Computed values

Titanium in an interstitial position in m-HfO$_{2}$ (charge -1, spin 1/2, about C1 symmetry, nucleus: O with 4 Hf at 2.12 to 2.24 Å, 4.53 Å from the atom with the most spin) was studied in DD-PBE0 on HSE06 geometries (remark: the sign means little, as η is near 1), where its quadrupole coupling eQVzz/h of ¹⁷O equals -0.54 MHz.
A boron atom occupying a silicon lattice site in low quartz (SiO$_{2}$) (charge +1, spin 1, about C2 symmetry, nucleus: O with 1 B at 1.41 Å and 1 Si at 1.66 Å, 2.2 Å from the atom with the most spin, mean of 2 alike) was studied in r2SCAN on HSE06 geometries (remark: a lower, rearranged state exists; HSE06, which gave the structure, may spread the hole too far), where its quadrupole coupling eQVzz/h of ¹⁷O equals 5.76 MHz and its net spin on the atom (in its Voronoi cell) equals 0.333 electrons.
Within r2SCAN on HSE06 geometries, the oxygen self-interstitial in α-Al$_{2}$O$_{3}$ (charge -1, spin 1/2, about C2 symmetry, nucleus: O with 4 Al at 1.82 to 1.99 Å, 2.16 Å from the atom with the most spin, mean of 2 alike) (remark: this charge is never the stable one) is found to have a quadrupole coupling eQVzz/h of ¹⁷O of 2.01 MHz and a net spin on the atom (in its Voronoi cell) of 0.043 electrons.